Simulation summary

r2SCAN gives Mg$_{2}$LaBiO$_{6}$ [R3, #146] (R3 atomic arrangement with 62% mixed pairs) a relative energy vs. the R3 ordering with 100% heteroatomic pairs of 81.22 meV per atom.

vdW-DF gives Na$_{2}$MgHgF$_{6}$ [R3, #146] (R3 atomic arrangement with 46% mixed pairs) (remark: doubtful: it includes the strain energy of another functional's geometry) a relative energy vs. the R3 ordering with 100% heteroatomic pairs of 31.26 meV per atom.